Calculated properties

We ran r2SCAN meta-GGA on Ta at the hcp Ru (21-31) twin grain boundary (solute replacing Ru at 0.2 Å from the GB plane, coverage of 1 atom per 0.93 nm²) (remark: this method missed its lab check) and found that its segregation energy relative to a substitutional site in bulk Ru (negative = favorable segregation) is -0.46 eV.